Computed values

Crystal & Space group & System & Method & Remark & γ_surf [J/m2] \\
\hline
(100)-oriented CuZrP₂ surface & P4/nmm & 8.9 Å film & BLYP & doubtful: it includes the strain energy of another functional's geometry & 1.01 \\
(112̄0)-oriented BaSbAsO₆ surface & P312 & 7.7 Å film & DFT (PBEsol) & - & 0.93 \\